Simulation summary

FeTa₄Te₄ (Pbam) by r2SCAN+rVV10 -> Fe–Fe nearest-neighbor distance 2.40 Å, minimum iron–tantalum bond distance d_min 2.58 Å, minimum tantalum–tellurium bond distance d_min 2.83 Å
Zr₈Pt₃Ag (P4/mmm) by DFT-r2SCAN -> avg. Bader vol. (Zr) 17.4 Å3, avg. Bader vol. (Pt) 25.2 Å3, avg. Bader vol. (Ag) 24.5 Å3